Computed values

We ran PBEsol on the (1 0 0) surface of orthorhombic Ag5Se2S (Imm2) (10.9 Å film) (remark: doubtful: the cells may differ in a second way, such as a distortion that only some of them made, so their differences needn't come from the stated change) and found that its vacuum work function is 5.30 eV.
We ran r2SCAN+rVV10 on triclinic In4P3Sb (P1) and found that its calculated electronic gap between occupied and empty levels is 0.157 eV.
We ran PBEsol on a neutral vacant S site (Va_S) in tetragonal Pb2CdSSe2 (I4mm) (30-atom cell) and found that its calculated largest eigenvalue gap in the neighborhood of the Fermi level is 0.305 eV and its calculated electronic gap between occupied and empty levels is 0.305 eV.
When monoclinic Au2ZnAgPd4In4 (Cm) is calculated with PBEsol, the ΔHf is -0.33 eV atom⁻¹.
We ran BEEF-vdW on Bi on the Ge site (Bi_Ge) in cubic Mg8SiGe3 (Pm-3m) (1 in 6) and found that its ΔE_sub is 0.81 eV.
We ran SCAN on a neutral Ar interstitial in AgTlSnF6 (P312) (27-atom cell, from the pure elements) (remark: doubtful: it includes the strain energy of another functional's geometry) and found that its defect formation energy is 0.19 eV.
We ran HSE06 on neutral O in an interstitial position (O_i) in tetragonal NiCu3 (P4/mmm) (32-atom cell) and found that its mean density of states in a window of roughly ±0.4 eV centred on EF is 0.332 states/eV per atom.
We ran SevenNet-l3i5 (machine-learned potential) on a neutral C interstitial in TiNbGaC (P-6m2) (32-atom cell, from the pure elements) and found that its defect formation energy is 1.04 eV.
We ran PET-OMAD-S (machine-learned potential) on the (0 1 0) surface of orthorhombic Pb3SeTe2 (Pmmn) (12.7 Å film) and found that its γ_surf is 0.17 J m-2.
When In on the Si site (In_Si) in trigonal CoAl6Si2 (P31m) (1 in 12) is calculated with HSE06 (remark: doubtful), the ΔE_sub is 0.83 eV.
We ran r2SCAN+SOC on monoclinic Ca2LaYIr2Zn2 (C2) (remark: doubtful: it includes the strain energy of another functional's geometry) and found that its ΔH_mix relative to CaLaIrZn (Amm2) and CaYIrZn (Amm2) is 0.433 meV/atom.
We ran r2SCAN+D3(BJ) on orthorhombic In3As2P (Cmc2_1) (remark: doubtful: it includes the strain energy of another functional's geometry) and found that its ΔHf is -0.36 eV atom⁻¹.